First-principles data

Task: estimate the rev-vdW-DF2 result for the CoCl₂ + Si → CoCl + SiCl reaction with all species adsorbed on Co(0001) (remark: the saddle is only one stage's, and another may be higher; DFT didn't follow the whole path).
Answer: Co-Cl bond length in the transition state (breaking bond) 4.01 Å, length of the forming Cl-Si bond in the transition state 2.07 Å, abs(ν_imag) at the TS, rigid slab 61 1/cm, Q_ads^TS (Bader, net) -0.04 e and zero-point vibrational energy correction to the forward reaction barrier -0.01 eV